| Formula | System | Functional | Remark | Result |
|---|---|---|---|---|
| abstraction reaction HfI4 + CH3 → HfI3 + CH3I in the gas phase | - | PBE0-D3(BJ)//ωB97X-D3(BJ) | the same calculation in ωB97M-V missed its lab check on activation energies; the saddle lies below the separated products; part of the path wasn't followed, so the barrier may be higher; strong spin-orbit coupling is left out | transition-state enthalpy at 298 K (relative to the separated reactants, doublet path) 41.3 kJ/mol |
| the gas-phase ligand exchange Ir(EtCp)(chd) + Al(CH3)3 → Ir(CH3)(chd) + Al(EtCp)(CH3)2 | chd: 1,3-cyclohexadiene | ωB97M-V//ωB97X-D3(BJ) | not checked against measurements | transition-state enthalpy at 298 K (relative to the separated reactants, singlet path, step 1 of 2) 90.3 kJ/mol |